DFT results

When Ni2Mn3Ti3O12 [#146] is calculated with r2SCAN+U, the calculated band gap is 1.45 eV.
When tetragonal lanthanum oxyfluoride [#129] is calculated with DFT-HSE06, the calculated band gap is 6.36 eV.
We ran DFT-PBE on CsBa2I5 [#63] (spin-unpolarized) and found that its calculated band gap is 4.01 eV.
When Rb2CuAuCl6 [#12] is calculated with HSEsol, the calculated band gap is 1.62 eV.
We ran DFT-HSE06 on Rb2LiYF6 [Fm-3m] and found that its calculated band gap is 9.35 eV.
We ran DFT-r2SCAN on EuOs2Ge2 [#139] and found that its calculated band gap is 0.00 eV.
We ran r2SCAN+U on Rb2HgVCl6 [P-3m1] and found that its calculated band gap is 1.33 eV.
When lithium aluminum disulfide (LiAlS2) [#33] is calculated with DD-r2SCANH, the calculated band gap is 6.37 eV.
We ran DFT-r2SCAN on K2NaOsO6 [#225] and found that its calculated band gap is 0.00 eV.
When LiLu2O3(OH) [#160] is calculated with PBE0, the calculated band gap is 5.82 eV.
When RbInAl2 [#5] is calculated with DFT-HSE06, the calculated band gap is 0.37 eV.
We ran GW (G0W0@r2SCAN) on HBO2 [P212121] and found that its calculated band gap is 10.50 eV.
We ran r2SCAN+U on Na7Fe2O2F9 [#12] and found that its calculated band gap is 2.53 eV.
We ran DFT-PBE on VS2Cl2 [#12] and found that its calculated band gap is 0.96 eV.
When Y4InN5 [#166] is calculated with DFT-HSE06, the calculated band gap is 1.64 eV.
We ran DFT-HSE06 on Hg2SiTe4 [#82] and found that its calculated band gap is 1.26 eV.
We ran DFT-HSE06 on Sr2MgO2Cl2 [#139] and found that its calculated band gap is 5.41 eV.
When Cr2SeSI2 [#44] is calculated with r2SCAN+rVV10, the calculated band gap is 1.06 eV.
We ran DFT-HSE06 on SrCaTiO4 [P4/nmm] and found that its calculated band gap is 3.46 eV.
When Ca4Cu3Zn2P5 [P63/mmc] is calculated with DD-r2SCANH with spin-orbit coupling, the calculated band gap is 0.54 eV.
When Na2Cu2TiS4 [Cm] is calculated with DFT-PBE, the calculated band gap is 1.71 eV.
We ran DFT-HSE06 on Li2Se [Pnma] and found that its calculated band gap is 4.09 eV.
When sodium triselenide (Na2Se3) [#36] is calculated with DFT-HSE06, the calculated band gap is 1.28 eV.
We ran r2SCAN+rVV10 on LaVO3(TeO3) [#4] (spin-unpolarized) and found that its calculated band gap is 3.40 eV.